Computed values

r²SCAN+rVV10 run on C10H22Cl2N2O4 [P-1, no. 2] finished: average Bader charge of C = 0.44 e, average Bader charge of H = 0.17 e, average Bader charge of O = -1.28 e, average Bader charge of N = -1.17 e, average Bader charge of Cl = -0.31 e
r2SCAN run on intermetallic HfTi4Ru [C2/m, no. 12] finished: average Bader charge of Hf = 0.56 e, average Bader charge of Ti = 0.54 e, average Bader charge of Ru = -2.73 e
r2SCAN run on intermetallic Ta6VW5 [Immm, no. 71] finished: average Bader charge of Ta = 0.60 e, average Bader charge of V = 0.55 e, average Bader charge of W = -0.83 e
r2SCAN run on intermetallic Ta2Pd4Pt [C2/m, no. 12] finished: average Bader charge of Ta = 1.58 e, average Bader charge of Pd = -0.56 e, average Bader charge of Pt = -0.91 e
r²SCAN+rVV10 run on C10H14ClN5O4 [P2_1/m, no. 11] finished: average Bader charge of C = 0.79 e, average Bader charge of H = 0.32 e, average Bader charge of O = -1.28 e, average Bader charge of N = -1.30 e, average Bader charge of Cl = -0.78 e
r2SCAN run on intermetallic MgGa9Al2 [P4/mmm, no. 123] finished: average Bader charge of Mg = 1.57 e, average Bader charge of Ga = -0.32 e, average Bader charge of Al = 0.67 e
r2SCAN run on intermetallic SrScSn [P4/nmm, no. 129] finished: average Bader charge of Sr = 1.32 e, average Bader charge of Sc = 1.25 e, average Bader charge of Sn = -2.57 e
r2SCAN run on monoclinic double perovskite Sr2HoNbO6 finished: average Bader charge of Sr = 1.62 e, average Bader charge of Ho = 2.16 e, average Bader charge of Nb = 2.87 e, average Bader charge of O = -1.38 e
r²SCAN+U run on Tl2FeHfO6 [R3] finished: average Bader charge of Tl = 1.37 e, average Bader charge of Fe = 1.94 e, average Bader charge of Hf = 2.70 e, average Bader charge of O = -1.23 e
r2SCAN run on intermetallic V2CrRu [P4/mmm, no. 123] finished: average Bader charge of V = 0.82 e, average Bader charge of Cr = -0.10 e, average Bader charge of Ru = -1.54 e
r²SCAN+rVV10 run on protactinium oxytribromide [C2/m, no. 12] finished: average Bader charge of Pa = 2.69 e, average Bader charge of O = -1.20 e, average Bader charge of Br = -0.50 e
r²SCAN+rVV10 run on Hg3CdH4 [Immm] finished: average Bader charge of Hg = -0.10 e, average Bader charge of Cd = 0.33 e, average Bader charge of H = -0.01 e
r2SCAN run on lanthanum iridium palladium silicide (La2IrPd3Si4) [P-4m2, no. 115] finished: average Bader charge of La = 1.59 e, average Bader charge of Ir = -1.43 e, average Bader charge of Pd = -1.03 e, average Bader charge of Si = 0.34 e
r2SCAN run on Tb2Ge2O7 [P41212] finished: average Bader charge of Tb = 2.26 e, average Bader charge of Ge = 2.48 e, average Bader charge of O = -1.35 e
r²SCAN+U run on U3F12·H2O [Cm] finished: average Bader charge of U = 2.96 e, average Bader charge of O = -1.23 e, average Bader charge of H = 0.64 e, average Bader charge of F = -0.75 e
r2SCAN run on intermetallic Mg2PtAg [Pmmm, no. 47] finished: average Bader charge of Mg = 1.60 e, average Bader charge of Pt = -2.01 e, average Bader charge of Ag = -1.19 e